Crystal & System & Method & Smallest ∠(Br–W–Cl) [degrees] & Largest Br–W–Cl bond angle [degrees] & Angle between two W–Cl bonds [degrees] \\
\hline
gaseous WCl2Br3 & name: tribromodichlorotungsten & ωB97X-D3(BJ) & 88 & 175 & 93 \\